Task: estimate the r²SCAN result for SrAl2SiO3N2 [P212121, orthorhombic].
Answer: cell volume per atom 12.5 A^3/atom